Computed values

[LDA] orthorhombic tridymite (silicon(IV) oxide) [C222_1, #20], (110) facet, 4.4 Å thick film: electron affinity = 2.4 eV [experimental value: SiO2 (amorphous): electron affinity = 0.9 eV (298 K)]
[WC] theta-Al2Cu(101) surface [I4/mcm, #140], 9.4 Å thick film (remark: doubtful: it includes the strain energy of another functional's geometry): surface energy = 1.3 J/m²
[LDA] hafnium(IV) silicate(010) surface [Cmmm, #65], 13.0 Å thick film (remark: doubtful: it includes the strain energy of another functional's geometry): surface energy = 1.6 J/m²
[PBE] Zn3SSe2 [P3m1, #156], neutral Cu interstitial defect, periodic cell with 24 atoms: largest shift of a host atom = 0.189 Å